Computed values

rev-vdW-DF2//r²SCAN+rVV10 predicts that hydroxylated rutile SnO2(110), with 4.7 terminal OH and 4.7 bridging OH per nm², after adsorbing 0.8 HF per nm² (1.29 nm² cell) (remark: sensitive to the slab's thickness) has a shift of the vacuum level from the unmodified surface, relative to the potential deep in the slab of 0.10 eV.

HSE06 on r²SCAN geometries gives an O atom (bonded to 3 Ga at 1.82 to 1.97 Å) (the higher in coupling of 2 such) in amorphous oxide of Ga and Zn in the atomic ratio 5:1 (quenched sample no. 1, free of defects) (remark: such values missed their lab check; a learned potential made the glass) a ¹⁷O C_Q of 6.57 MHz.

r²SCAN ΔSCF gives Ge on Si's site next to interstitial H in 4H-SiC (P63mc) (4H polytype, charge +1, on the Si site with 4 C at 1.89 to 1.90 Å, atom: Ge with 4 C at 1.94 to 2.04 Å, part of the defect) (remark: such values missed their lab check) a ΔEB(Ge 2p) relative to Ge_Si (q = 0) of 0.94 eV, a Ge 2p BE shift due to initial-state effects, relative to the Ge-on-Si defect at q = 0 of 0.92 eV and a final-state screening term in ΔEB(Ge 2p) relative to Ge_Si(q = 0) of 0.02 eV.

transition-state theory on ωB97M-V//r²SCAN+rVV10 predicts that the reaction Ru(acac)2(CO)2 → Ru(acac)2(CO)* + CO (Ru(acac)2(CO)2 = bis(acetylacetonato)dicarbonylruthenium) at a full inhibitor layer of (dimethylamino)trimethylsilane (bound by SiMe3(NMe2) + H* → SiC3H9* + C2H7N; 0.7 per nm²) on methylated amorphous SiO2 (a model of SiOCH), with 2.8 Si-CH3 and 1.4 OH per nm² (1.45 nm² cell, gas at 10 Pa) (remark: not checked against measurements; one patch of a glass that a learned potential made; the slab may have a lower form; with estimated vibrations) has a log10 of the net rate per site in s⁻¹ at 150 °C, ignoring competing reactions of -11.9, a log10 of the net rate per site in s⁻¹ at 250 °C, ignoring competing reactions of -10.3 and a log10 of the net rate per site in s⁻¹ at 350 °C, ignoring competing reactions of -9.1.

CCSD(T) with measured sublimation enthalpies and rev-vdW-DF2's formation energy of the solid predicts that the reaction Ti(N(CH3)2)3Cp(g) + 3/2 [AlI3]2(g) + 11/2 H2(g) → Al3Ti(s) + 3 CH3NCH2(g) + 5/2 C2H4(g) + 9 HI(g) has a change in enthalpy on reaction, ΔH, at 298 K of 13.99 eV.

PBE0-D3(BJ)/SMD//B3LYP-D4 gives the Si–O bond-breaking reaction of the SiO2 model cluster Si(OH)3-OSiH3 with HF and AcOH in water (associative reaction path, 1 M etchant as a preformed complex, 3 added explicit waters) (remark: this method missed its lab check) a free energy of the pre-reaction complex with respect to the isolated reactants at 25 °C of 12.7 kJ mol⁻¹, a Gibbs energy of activation Δ‡G for TS1 measured from the isolated reactants (formation of the Si-F bond, 25 °C) of 45.6 kJ mol⁻¹, a ΔG of the first intermediate (adduct) vs. separated reactants at 25 °C of 37.4 kJ mol⁻¹, a relative free energy of TS3 (2 H transfers, 25 °C, isolated reactants = 0) of 43.9 kJ mol⁻¹, a ΔG(separated reactants → adduct IM3) at 25 °C of 42.1 kJ mol⁻¹ and a Gibbs free energy of the product complex relative to the separated reactants at 25 °C of 3.9 kJ mol⁻¹.

HSE06 on r²SCAN geometries predicts that an O atom (bonded to 1 In and 2 Ga; 2.62 Å from the defect) at interstitial H (charge -1; as H on metal; nearest metals Ga at 1.6 Å, Zn at 1.7 Å, Ga at 2.5 Å, Ga at 3.0 Å and In at 3.0 Å) in amorphous In-Ga-Zn oxide (In:Ga:Zn = 2:3:1) (remark: such values missed their lab check; a learned potential made the glass; usually not the lowest form at this charge; includes a lasting rearrangement of the glass) has a ¹⁷O C_Q of 3.79 MHz.

PBEsol on HSE06 geometries predicts that W on Ga's site with added H (charge +4; 2.8 Å into the amorphous InGa3Zn2O8 from the interface; nearest its centre are H at 1.7 Å, W at 1.7 Å and O at 1.9 Å) in a stack of a-Al2O3/a-InGa3Zn2O8 stack (remark: atoms' shifts narrowly missed their lab check; one small model of the interface; includes a wider rearrangement of the stack; a lower structure may be missing) has a defect-induced Ga 2p BE shift in the initial-state approximation (one atom, 2.9 Å from the defect center) of 0.43 eV, a defect-induced In 3d BE shift in the initial-state approximation (one atom, 3.1 Å from the defect center) of 0.77 eV, a defect-induced Ga 2p BE shift in the initial-state approximation (one atom, 3.2 Å from the defect center) of 0.69 eV, a defect-induced O 1s BE shift in the initial-state approximation (one atom, 3.4 Å from the defect center) of 0.59 eV, a defect-induced O 1s BE shift in the initial-state approximation (one atom, 3.6 Å from the defect center) of 1.54 eV and an initial-state ΔBE(Zn 2p) due to the defect (avg. of 2 atoms, 3.9 Å from defect center) of 0.45 eV.

binary-encounter-Bethe (BEB) theory on Hartree-Fock orbitals with an ωB97M-V threshold predicts that gaseous WOF (name: fluorooxotungsten) (remark: not checked against measurements; Hartree-Fock's electronic state may differ from DFT's) has a peak total electron-impact ionisation cross-section of 6.62 Å² and an incident electron energy at maximum ionization cross section of 91 eV.

RPBE//r²SCAN+rVV10 gives the reaction SiHCl3(g) → SiCl3* + H* (dissociative adsorption) at two neighbouring atoms of a step's edge (bare Si and bare Si) on otherwise H-covered Si(001)-2×1 with unrebonded SB steps (4.73 nm² cell) (remark: not checked against measurements) an adsorption energy before reaction (negative if bound) of 0.28 eV and a product energy referenced to the separated reactants of -1.15 eV.

r²SCAN predicts that slip by 1/2[1-10] on the (111) plane in ZnSe (F-43m) (shuffle-type slip, 2×10²⁰ e⁻/cm³ of free carriers) has a magnitude of the slip displacement vector of 4.007 Å.

B2GP-PLYP-D3(BJ)//ωB97X-D3(BJ) predicts that the gas-phase dissociative ionization e⁻ + RhCp(cod) → RhCp + cod⁺ + 2 e⁻ (cod: 1,5-cyclooctadiene) (remark: not checked against measurements) has a reaction threshold energy from thermochemistry at 0 K of 12.71 eV.

PBEsol predicts that wurtzite-type GaN with yttrium substituted on 8.33% of the cation sites (biaxially strained (+2%) (0001) film, single Ga44Y4N48 SQS, coherent polarization reversal through the layered hexagonal phase) (remark: not checked against measurements) has a polarisation switching barrier of 393.3 meV per formula unit and an energy offset of the reversed-polarization state from the starting state, without dopant migration of 0.3 meV per formula unit.

r²SCAN-D4//rev-vdW-DF2 gives the sublimation 1/2 Cu2(C8H17N2O)2(s) → CuC8H17N2O(g) (C8H17N2O has SMILES COC(=NC(C)C)[N-]C(C)C) (molecular crystal, space group P-1, 4 formula units per primitive cell) (remark: the same calculation in rev-vdW-DF2 missed its lab check on differences between like compounds) a vibrationless sublimation energy Δ_subE at 0 K of 313.3 kJ mol⁻¹ and an approximate solid-to-gas enthalpy change at 298 K (static energy change − 2RT) of 308.4 kJ mol⁻¹.

a mean-field microkinetic model on rev-vdW-DF2 (worse than guessing on published processes) gives the Co(tmeda)Cl2/purge/SiH2Cl2/purge thermal ALD process for CoSi2 on CoSi2(111) (Si termination) (doses: 10 Pa for 2 s then 100 Pa for 10 s, with 5 s purges, tmeda: tetramethylethylenediamine) (remark: this model missed its lab check; growth from the precursor alone may be false; the precursor already loosens a ligand as it lands; the model has no sink for the precursor's carbon, so any that stays limits growth; some by-products' volatility is assumed; saturation is unsure, as dense layers rebuild the surface; self-limited growth; the amount may depend on the film's assumed reach) a net Co growth per cycle at 400 °C of 16 atoms/nm² and a net Si growth per cycle at 400 °C of 32 atoms/nm².

ωB97M-V/SMD//B3LYP-D4 with no outer waters predicts that the aqueous conversion of [CuF(H2O)5]⁺ (octahedral, doublet) to [CuF(H2O)3]⁺ (square planar, doublet) (water in the balanced reaction taken as liquid) (remark: not checked against measurements) has a standard Gibbs free energy change at 25 °C of 12.8 kJ mol⁻¹.

PBEsol (partly with r²SCAN force constants) + T-matrix and Boltzmann transport gives aluminum incorporated on the indium sublattice in ZB InAs (charge-neutral) (remark: the same calculation in r2SCAN missed its lab check; the host's gap nearly or wholly closes in this functional) a κ_lat(300 K) at a defect concentration of 1×10¹⁷ cm⁻³ of 20.8 W/(m·K), a κph (T = 300 K, n_def = 1 × 10¹⁸ cm⁻³) of 20.7 W/(m·K), a phonon thermal conductivity at 300 K and a defect density of 1 × 10¹⁹ cm⁻³ of 20.0 W/(m·K), a lattice thermal conductivity at 300 K for a defect concentration of 1 × 10²⁰ cm⁻³ of 16.0 W/(m·K) and a phonon heat conductivity for 1 × 10²¹ defects per cubic centimeter at 300 K of 8.21 W/(m·K).

HSE06 on r²SCAN+rVV10 geometries predicts that antipolar orthorhombic (Pbca) ZrO2 with Al on 12.5% of the cation sites and Ta on 12.5% of the cation sites (stress-free, one quasi-random Zr24Al4Ta4O64 cell) (remark: not checked against measurements) has a calculated band gap (counting any defect levels) of 4.95 eV.

r²SCAN+rVV10 predicts that the reaction N-SiH2I* + H → N-SiH2* + HI (ligand's removal by a hydrogen atom; following N-H* + SiH2I2 → N-SiH2I* + HI; the grafted Si is bonded to one NH of the surface) on β-Si3N4(0001) with 6.0 NH2 and 6.0 NH per nm² (1.50 nm² cell) has a net change over the step in the simulation cell's out-of-plane dipole (positive outwards, initial surface to final surface, any gas-phase product removed) of 0.15 e Å.

LAK predicts that CaNiIn2 (Cmcm) (r2SCAN-relaxed structure, a < c < b) has an average Fermi velocity of 6.57 ×10⁵ m/s.

r²SCAN predicts that a neutral vacancy on the aluminum sublattice in Ti2AlN (P63/mmc) (remark: not checked against measurements) has an E_f (bulk Al reference) of 3.27 eV.

binary-encounter-Bethe (BEB) theory on Hartree-Fock orbitals with an ωB97M-V threshold gives gaseous SiHEt (name: ethylhydridosilicon) (remark: not checked against measurements) a peak total electron-impact ionisation cross-section of 9.75 Å² and an incident electron energy at maximum ionization cross section of 64 eV.

HSE06 predicts that B on P's site in zinc-blende InP (F-43m) (remark: a further charge may be stable) has a max. stable charge state q of 0.00 e and a lowest stable defect charge state of -2 e.

HISS predicts that interstitial H near the interface of amorphous SiO2 on amorphous InGaZnO4 (model 2) (3.5 Å into the amorphous InGaZnO4 from interface 2, bonded to 1 O at charge +1, bonded to 1 Ga + 1 In at charge -1, Fermi level at the VBM of amorphous InGaZnO4, against H2 molecules) (remark: one site in one model; a charge may be bound only by the small cell; not checked against measurements) has a formation energy of the defect with charge q = 0 of 3.30 eV.